PBEsol predicts that Al1 In1 N10 Sc6 Y2 (Pm, #6) has a directionally averaged hole effective mass (harmonic mean) of 0.692 m_e and an excess enthalpy over a mechanical mixture of R3m YSc3InN5 and R3m YSc3AlN5 of 9.987 meV per atom.
optB86b-vdW gives Ge2 Pb1 S1 Se3 Sn1 (Cm, #8) a directionally averaged hole effective mass (harmonic mean) of 0.661 m_e.
r²SCAN gives Ba1 O6 Sn1 Sr1 Ti1 (F-43m, #216) (remark: doubtful) a directionally averaged hole effective mass (harmonic mean) of 1.098 m_e.
r²SCAN predicts that Mo1 N8 W1 Zn6 (Pm, #6) has a directionally averaged hole effective mass (harmonic mean) of 1.402 m_e and an excess enthalpy over a mechanical mixture of Pmn21 Zn3MoN4 and Pmn21 Zn3WN4 of 0.114 meV per atom.
PBE+D3 gives a sheet of Ga2 In2 S1 Se3 (Cm, #8) (2 layers) a directionally averaged hole effective mass (harmonic mean) of 2.333 m_e.
r²SCAN predicts that Mo4 S5 Se1 Te2 (Pm, #6) has a directionally averaged hole effective mass (harmonic mean) of 0.865 m_e.
rev-vdW-DF2 predicts that Mo1 S1 Se1 (C2/m, #12) has a directionally averaged hole effective mass (harmonic mean) of 0.830 m_e.
LDA predicts that a sheet of 3R-GaSe (1 layer) has a directionally averaged hole effective mass (harmonic mean) of 2.636 m_e.